First-principles data

1. Rb2U2SnTe6 (space group C2/m): r2SCAN+rVV10 mean atomic volume 41 A^3/atom